First-principles data

Compound, System, Theory, Remark, Result
H at the (20-21)[1-210] symmetric tilt grain boundary in hcp Ru, "most stable site, one solute atom per 0.72 nm²", DFT-r2SCAN, -, distance between the hydrogen solute and its closest ruthenium neighbor 1.90 angstrom; Bader charge of the H solute -0.21 e; Voronoi cell volume of the H solute 8.7 Å³
interstitial hydrogen at the commensurate interface between Ru(0001) and silicon-terminated CoSi2(111), "most stable site, one solute atom per 0.86 nm², matched at 7:13 surface cells, rotated by 5.2°, Ru strained by 2% and 2%", DFT-r2SCAN, "an idealized interface, with no sites tried inside the Ru", distance between the hydrogen solute and its closest ruthenium neighbor 1.86 angstrom; Bader charge of the H solute -0.22 e; Voronoi cell volume of the H solute 7.9 Å³
interstitial H at the Σ9 (221)[1-10] symmetric tilt grain boundary in CsCl-type RuAl, "most stable site, one solute atom per 0.80 nm²", DFT-r2SCAN, -, distance between the hydrogen solute and its closest ruthenium neighbor 1.77 angstrom; distance between the hydrogen solute and its closest aluminum neighbor 2.00 angstrom; Bader charge of the H solute -0.37 e; Voronoi cell volume of the H solute 9.2 Å³